Simulation summary

Formula, Space group, System, Functional, E_vac − E_F [eV]
MgCu2In(10-10), "P6_3/mmc, #194", 11.3 Å thin film, LDA, 4.25
Ti4AgAl5(110), "P4/mmm, #123", 6.0 Å thin film, r²SCAN, 4.16
Co2Sn3(0001), "P6_3/mmc, #194", 18.9 Å thin film, OFR2, 4.20
In2GaTe3(100), "I4/mmm, #139", 8.6 Å thin film, LDA, 4.72
BaAgSi(001), "P2_13, #198", 13.6 Å thin film, r²SCAN, 3.32
Ti4NbGe3(101), "I4/mcm, #140", 11.3 Å thin film, HSE12s, 3.81
Ti3Sb(111), "Pm-3m, #221", 11.8 Å thin film, r²SCAN, 4.11
LaPb(001), "I4_1/amd, #141", 5.5 Å thin film, LDA, 2.95
CaAlF6, Fm-3m, "(001) surface, 12.1 Å film", r2SCAN+D4, 9.69
Pd5Se2(001), "C2/c, #15", 8.2 Å thin film, optB88-vdW, 5.00
BaCa2Au2(010), "Cmc2_1, #36", 14.6 Å thin film, mBEEF, 2.77
NbW5Mo4(110), "P4/mmm, #123", 8.9 Å thin film, EV93, 4.15